1. the aqueous cleavage of the Ta-O bond of TaO(OH)2-OTaO(OH)2 (a cluster model of Ta2O5) by acetic acid, 3 further explicit waters, etchant at 1 mol/L, a path on which the metal first binds the new group: ωB97M-V/C-PCM//B3LYP-D4 (remark: this method missed its lab check; includes the metal's uptake of water; the metal may hold too few waters; forms with a further bridge, which can be much lower, were left out) ΔG(isolated reactants → Ta–O cleavage TS4) at 25 °C -83.9 kJ/mol, ΔG of the product complex vs. separated reactants (25 °C) -109.6 kJ/mol
2. Ge-O bond-breaking reaction in aqueous etching of Ge silicate by the F⁻ ion (cluster model GeF3-OSi(OH)3), extra explicit waters: 3, etchant: 1 M, mechanism: associative: ωB97M-V/SMD//B3LYP-D4 (remark: this method missed its lab check) ΔG(isolated reactants → Ge–O cleavage TS4) at 25 °C -54.8 kJ/mol, ΔG of the product complex vs. separated reactants (25 °C) -83.9 kJ/mol